Task: estimate the HSE06 result for Hf$_2$WPt [P4/mmm, tetragonal].
Answer: Debye temperature from elastic wave velocities 262.6 K

Q: What does r2SCAN give for ordered Cd$_{0.6}$Hg$_{0.4}$Se$_{0.8}$Te$_{0.2}$ [Imm2, orthorhombic]?
A: The Debye temperature from elastic wave velocities is 160.1 K.

Task: estimate the HSE06 result for Cs4CdAs2 [R-3m].
Answer: Debye temperature from elastic wave velocities 106.7 K

Task: estimate the r2SCAN result for Cs2CdPb [Cmcm].
Answer: Debye temperature from elastic wave velocities 86.92 K

Task: estimate the r2SCAN result for Zr$_4$PbSiN$_2$ [P2/m, monoclinic].
Answer: Debye temperature from elastic wave velocities 374.0 K

Q: What does PBEsol give for ordered Ba$_{0.5}$Sr$_{0.5}$PbSe$_2$ [P2/m, monoclinic]?
A: The Debye temperature from elastic wave velocities is 210.8 K.

Q: What does HSE06 give for Yb$_2$O$_2$Te [P$\bar{3}$m1, trigonal] (at p = 3 GPa)?
A: The Debye temperature from elastic wave velocities is 352.8 K.

Task: estimate the PBEsol result for BaLuTe$_2$H [P4/mmm, tetragonal].
Answer: Debye temperature from elastic wave velocities 218.8 K

Task: estimate the PBEsol result for Ca$_2$Ag$_2$GaSn$_3$ [Cm, monoclinic] (at p = 0.5 GPa).
Answer: Debye temperature from elastic wave velocities 211.1 K

Task: estimate the PBEsol result for Ti5NbRu6 [Immm].
Answer: Debye temperature from elastic wave velocities 477.8 K

Task: estimate the PBEsol result for MoAs [Cmcm, orthorhombic].
Answer: Debye temperature from elastic wave velocities 422.6 K

Q: What does r2SCAN give for Pb$_3$Sn$_2$HgTe$_6$ [C2/m, monoclinic]?
A: The Debye temperature from elastic wave velocities is 157.7 K.

Task: estimate the r2SCAN result for Rb$_2$InH$_5$ [P4/mmm, tetragonal].
Answer: Debye temperature from elastic wave velocities 239.2 K

Task: estimate the LDA result for Co$_3$Ni [P4/mmm, tetragonal].
Answer: Debye temperature from elastic wave velocities 558.6 K

Task: estimate the PBEsol result for RbNa2Bi [Pmmn].
Answer: Debye temperature from elastic wave velocities 130.9 K

Task: estimate the HSE06 result for Ta5Al [C2/m].
Answer: Debye temperature from elastic wave velocities 284.9 K

Q: What does PBEsol give for Nb$_3$W$_2$Mo$_3$ [Immm, orthorhombic]?
A: The Debye temperature from elastic wave velocities is 401.4 K.

Q: What does PBEsol give for Au$_4$Ag$_2$In$_3$ [C2/m, monoclinic]?
A: The Debye temperature from elastic wave velocities is 157.0 K.

Q: What does PET-MAD-S 1.6 (machine-learned potential) give for YZnIn [P-6m2]?
A: The Debye temperature from elastic wave velocities is 309.4 K.

Task: estimate the PBEsol result for Be$_2$Si$_2$P$_3$Bi [C2, monoclinic].
Answer: Debye temperature from elastic wave velocities 458.8 K and orientationally averaged effective hole mass (harmonic average) 0.364 m0

Q: What does HSE06 give for VIr3 [I4/mmm]?
A: The Debye temperature from elastic wave velocities is 468.9 K.

Q: What does PBEsol give for SrNiSeO6 [P312]?
A: The Debye temperature from elastic wave velocities is 492.9 K.

Task: estimate the r2SCAN result for K$_2$TeCl$_4$I$_2$ [I4/m, tetragonal].
Answer: Debye temperature from elastic wave velocities 127.6 K

Task: estimate the r2SCAN result for CrMoC$_2$ [P$\bar{6}$m2, hexagonal].
Answer: Debye temperature from elastic wave velocities 880.0 K